Calculated properties

Calculations on CaBi2O4 (#74) with r²SCAN shifted to the HSE06 gap yield a refractive index at 589 nm for light polarized along a of 2.47, a real part of the refractive index for E ∥ b at 589 nm of 2.59 and a n (E ∥ c, λ = 589 nm) of 2.58.
With r²SCAN+rVV10 shifted to the HSE06 gap, we obtain for PtGeSeS2 (#12) a refractive index n at 4° from [100] (λ = 589 nm) of 2.95, an index of refraction at 589 nm almost perpendicular to the ab-plane of 3.16 and a real part of the refractive index for E ∥ b at 589 nm of 3.20.
With r²SCAN+U shifted to the HSE06 gap, we obtain for BaNi2In8O15 (#36) a refractive index at 589 nm for light polarized along a of 2.05, a real part of the refractive index for E ∥ b at 589 nm of 2.07 and a n (E ∥ c, λ = 589 nm) of 2.06.
With r²SCAN shifted to the HSE06 gap, we obtain for Sr2AcSbO6 (#14) an index of refraction at 589 nm almost perpendicular to the ab-plane of 1.89, a real part of the refractive index for E ∥ b at 589 nm of 1.91 and a refractive index n at 6° from [100] (λ = 589 nm) of 1.91.
With r²SCAN shifted to the HSE06 gap, we obtain for Tm3InS6 (Pnnm) a refractive index at 589 nm for light polarized along a of 2.82, a real part of the refractive index for E ∥ b at 589 nm of 2.96 and a n (E ∥ c, λ = 589 nm) of 2.84.
With r²SCAN+U shifted to the HSE06 gap, we obtain for Tl2CrF5 (P4/mmm) an ordinary index no at 589 nm (E ⊥ c) of 1.70 and a n (E ∥ c, λ = 589 nm) of 1.71.
Calculations on C16H16Cl2N2O3 (#2) with r²SCAN+rVV10 shifted to the HSE06 gap yield a refractive index at 589 nm in a direction 37° from the b axis of 1.53, a refractive index n at 28° from [100] (λ = 589 nm) of 1.91 and a refractive index (589 nm, 14° from c) of 2.30.
With r²SCAN+U+rVV10 shifted to the HSE06 gap, we obtain for RbPbMnBr5 (C2/c) a refractive index at 589 nm for light polarized almost perpendicular to the bc plane of 1.92, a real part of the refractive index for E ∥ b at 589 nm of 1.95 and a refractive index (589 nm, 8° from c) of 1.97.